Task: estimate the DD-PBE0 on HSE06 geometries result for the C–Si complex (C$_{O}$–Si$_{Hf}$) in HfZrO$_{4}$ (space group Pc, no. 7) (polar orthorhombic phase, Hf and Zr in alternate (001) planes, charge +1, spin 1/2, on the O site with 2 Hf and 1 Zr at a mean 2.11 Å, about C1 symmetry, nucleus: Zr with 7 O at 2.02 to 2.87 Å and 1 C at 2.45 Å, 2.45 Å from the atom with the most spin) (remark: the isotropic part lacks core polarization).
Answer: Zr-91 spin-dipolar hyperfine constant A$_{dip}$ (A∥ = A$_{iso}$ + 2A_dip) 0.74 MHz

Q: What does HISS give for N_O with added H near the a-Al$_{2}$O$_{3}$/a-InGaZn$_{4}$O$_{7}$ interface (6.4 Å into the amorphous InGaZn4O7 from interface 1) (remark: one site in one model; includes a wider rearrangement of the stack; an unsure charge correction; the same calculation in HSE06 missed its lab check)?
A: The (+6/+5) charge transition level above the VBM of amorphous InGaZn$_{4}$O$_{7}$ is 1.53 eV and the (+6/+3) charge transition level above the VBM of amorphous InGaZn$_{4}$O$_{7}$ is 1.70 eV.

Task: estimate the PBE0-D4//rev-vdW-DF2 result for solid Os(C14H20Si2) (C14H20Si2 has SMILES C[Si](C)(c1ccc[cH-]1)[Si](C)(C)[c-]1cccc1) (molecular crystal, space group P21/c, 4 formula units per primitive cell) (remark: the same calculation in rev-vdW-DF2 missed its lab check on differences between like compounds).
Answer: sublimation energy excluding zero-point and thermal contributions 108.3 kJ/mol, ΔH$_{sub}$(298 K) estimated as ΔE$_{static}$ − 2RT 103.3 kJ/mol and DFT-D4 dispersion term in the electronic sublimation energy 118.6 kJ/mol

Q: What does PBEsol on HSE06 geometries give for Mg on Ga's site next to N on O's site in beta-Ga2O3 (space group C2/m) (charge +3, spin 1/2, on the O site with 3 Ga at a mean 1.91 Å and the Ga site with 6 O at a mean 2.00 Å, about C1 symmetry, nucleus: O with 1 N at 1.34 Å and 2 Ga at 2.03 to 2.25 Å, 1.34 Å from the atom with the most spin)?
A: The isotropic ¹⁷O hyperfine constant A$_{iso}$ is -7.02 MHz, the anisotropic part b of the ¹⁷O hyperfine interaction (A∥ = a$_{iso}$ + 2b) is -26.2 MHz, the C$_{Q}$(¹⁷O) is -10.7 MHz and the N↑ − N↓ in the atom's Voronoi cell is 0.150 electrons.

Q: What does PBEsol on r2SCAN geometries give for dissolved Ca in NiSi (space group Pnma) (rich limits set by the pure elements or spontaneous vacancies, ignoring other compounds) (remark: the same calculation in r2SCAN missed its lab check; this route is in doubt)?
A: The equilibrium activation energy for diffusion by the Si vacancy mechanism, relative to its most stable site (Ni-rich limit) is 1.64 eV and the equilibrium E$_{a}$ for Si-vacancy-assisted diffusion from the ground-state site, Si-rich is 2.82 eV.

Task: estimate the PBEsol result for the band of the C-C stretch of CH3 bonded to C (mixed with the N-C stretch of CH2 bonded to C and N; the lower in wavenumber of 2 such; 3 modes per cell) at the reacting site after the step Si-H* + Hf(NEtMe)4 → Si-Hf(NEtMe)3* + HNEtMe on hydrogen-terminated silicon (111) with one hydrogen atom on every surface atom (1.2 nm² cell) (remark: not checked against measurements; the product may have lower forms).
Answer: IR intensity per cell from the dynamic dipole normal to the surface 1.6 km/mol

Q: What does harmonic transition-state theory on optB88-vdW//rev-vdW-DF2 give for the splitting of H$_{2}$* into 2 H* on Si-terminated tetragonal MoSi$_{2}$(112) with Cl precoverage of 8.1 per nm² (1.24 nm² cell) (remark: the same calculation in rev-vdW-DF2 missed its lab check on clean surfaces' barriers; the surface itself rearranges; the layer rearranges into a lower form than its reference; the layer has a lower arrangement that the search missed; counts from the reactant's rearranged layer; may include a further rebuilding of the surface; DFT didn't follow the whole path)?
A: The log₁₀ of the forward rate constant k$_{f}$ (s⁻¹) at 200 °C is 0.4, the log₁₀ of the forward rate constant k$_{f}$ (s⁻¹) at 300 °C is 2.1 and the log₁₀ of the forward rate constant k$_{f}$ (s⁻¹) at 400 °C is 3.4.

Task: estimate the harmonic transition-state theory on RPBE//rev-vdW-DF2 result for the reaction CoCp(CO)2* → CoCp(CO)* + CO* on Co/Si-terminated CoSi(100) precovered with 14.1 Si per nm² (1.56 nm² cell) (remark: the surface itself rearranges; only an estimate, as no saddle converged; may be too fast, as any rise to the separated fragments isn't counted; the reactant is unbound in this method, so this means little).
Answer: log₁₀ of the forward rate constant k$_{f}$ (s⁻¹) at 200 °C 10.6, log₁₀ of the forward rate constant k$_{f}$ (s⁻¹) at 300 °C 10.9 and log₁₀ of the forward rate constant k$_{f}$ (s⁻¹) at 400 °C 11.1

Q: What does r2SCAN ΔSCF on r2SCAN+rVV10 geometries give for an Al atom (in C4H13AlN; bonded to 2 H and N, and to 2 O of the surface) of the adsorbed product of the step O-H* + AlH3(NEtMe2) → O-AlH2(NEtMe2)* + H2 on hydroxyl-covered (0001) face of alpha-Al$_{2}$O$_{3}$ bearing 15.3 bridged OH groups per square nanometre (coverage 0.73 per nm²) (remark: not checked against measurements; the product may have lower forms)?
A: The core-level Al 2p3/2 binding-energy shift (relative to Al bonded to 3 H and N in gaseous AlH3(NEtMe2)) is -1.07 eV, the initial-state part of the Al 2p3/2 shift (relative to Al bonded to 3 H and N in gaseous AlH3(NEtMe2)) is -0.08 eV and the final-state (screening) part of the Al 2p3/2 shift (relative to Al bonded to 3 H and N in gaseous AlH3(NEtMe2)) is -0.99 eV.

Q: What does r²SCAN give for a Si atom (bonded to 3 O at 1.66 to 1.69 Å and 1 Ti at 2.87 Å; 1.1 Å from the defect's centre; 3.0 Å into the amorphous SiO2 from the electrode's outer plane) at an O vacancy (2.0 Å into the amorphous SiO2 from the electrode's outer plane) in a stack of amorphous HfO$_{2}$/amorphous SiO$_{2}$ stack sandwiched between TiN(001) electrodes with 1.7 additional oxygen atoms/nm² (remark: one small model of the interface; the stack has a lower, rebuilt form)?
A: The ground-state Bader charge of Si is 2.07 e and the screening charge (electrons gained) on the core-hole atom in bands within roughly 1 eV of E$_{F}$ is 0.00.

Task: estimate the RPBE on r2SCAN geometries result for vacancy-mediated In diffusion in Nb$_{4}$N$_{3}$ (space group I4/mmm, no. 139) (on Nb's site, paired with a vacancy of Nb) (remark: the same calculation in r2SCAN missed its lab check).
Answer: extrinsic diffusion activation energy (fixed vacancy concentration) 3.07 eV

Task: estimate the PBEsol on r2SCAN geometries result for Cd migration by the vacancy mechanism in Pd2Si (space group P-62m) (on Pd's site, paired with a vacancy of Pd) (remark: the same calculation in r2SCAN missed its lab check).
Answer: extrinsic diffusion activation energy (fixed vacancy concentration) 1.30 eV